GeS2 (space group P42/nmc), C replacing S (C_{S}), substitution level 1/16
functional: PBEsol+D3
net spin magnetic moment per cell: 2 μB
largest on-site spin moment: 0.514 μB

Ti2AgAl3 (space group R-3m), neutral interstitial He (He_{i}), supercell of 24 atoms
functional: PBEsol
remark: doubtful
net spin magnetic moment per cell: 1.107 μB
largest on-site spin moment: 0.174 μB

Mg2OS (space group Pmmn), neutral Mg interstitial, 32-atom cell
functional: AM05
remark: doubtful: the moment doesn't fit the electron count, so bands are partly filled on this k-mesh
net spin magnetic moment per cell: 0.740 μB
largest on-site spin moment: 0.081 μB

TlGaF6 (space group R-3), neutral F monovacancy (V_{F}), supercell of 32 atoms
functional: r2SCAN+rVV10
net spin magnetic moment per cell: 1 μB
largest on-site spin moment: 0.270 μB

Li3RuO4 (space group P2/c), neutral O monovacancy (V_{O}) (next to 4 Li and 2 Ru), supercell of 32 atoms
functional: PBEsol
net spin magnetic moment per cell: 0.000 μB
largest on-site spin moment: 1.395 μB

Li4CuCl5 (space group R3m), neutral Li vacancy (site 1 of 4), 40-atom cell
functional: LDA
remark: doubtful: the moment doesn't fit the electron count, so bands are partly filled on this k-mesh
net spin magnetic moment per cell: 0.548 μB
largest on-site spin moment: 0.109 μB

MnPt3O6 (space group Cmmm), neutral O monovacancy (V_{O}) (4-fold site), supercell of 30 atoms
functional: r2SCAN
remark: not the ground state
net spin magnetic moment per cell: 13.03 μB
largest on-site spin moment: 4.259 μB

cubic inverse perovskite Ca3GeO, W replacing Ca (W_{Ca}), substitution level 1/24
functional: r2SCAN+D3(BJ)-ATM
remark: doubtful: the moment doesn't fit the electron count, so bands are partly filled on this k-mesh
net spin magnetic moment per cell: 3 μB
largest on-site spin moment: 1.705 μB